Calculated properties

Calculations on an extra oxygen atom in an interstitial position near the SiO2/SiC(11-20) boundary (4H polytype) (host a-SiO2, depth from interface 1: 0.8 Å, bonded neighbors: 2 Si at q = 0, 2 Si at q = -2) with DFT-r2SCAN (remark: one site in one model; a metastable level in HSE06; its rebonding leaves an atom further out short of a bond; the defect moves or rebonds away from this site; its depth differs with its charge; the same calculation in HSE06 missed its lab check) yield a transition level above valence band of 4H-SiC (0/-1) of 1.53 eV.